At the GGA-PBE level, Au1 Cr1 Te2 (space group P-3m1) (+1% biaxial strain in the (11-20) plane) shows a strain normal to the (11-20) plane of -1.255 %.
According to r²SCAN, N2 Nb1 Zr1 (space group R-3m) (remark: doubtful: it includes the strain energy of another functional's geometry) has an energy relative to the P3m1 order of -18.73 meV/atom.